Calculated properties

an unsupported 6-cation-layer Hf₀.₅Zr₀.₅O₂ (101) slab cleaved from the tetragonal P42/nmc phase (indexed on a 3.6 × 3.6 × 5.2 Å cell, Hf and Zr in alternate planes, with 2 H2O taken up on each face, doped with 1 Ti for Hf per 45 Å² cell, dopants in the middle layers) was studied in r²SCAN+rVV10 (remark: not checked against measurements; the doped film is only metastable), where its E_sol (from rutile TiO₂, releasing m-HfO₂) equals 0.175 eV per Ti.